We ran SevenNet-l3i5+D3(BJ) (machine-learned potential) on Se_S (site 4 of 4) in Sb4AsPS4 [Cm, no. 8] (site fraction 1/12) and found that its ΔE_sub is 0.22 eV.
We ran PET-OMat-S (machine-learned potential) on PtCo2Si6 [Immm, no. 71] and found that its atomic volume is 13.9 Å3/atom.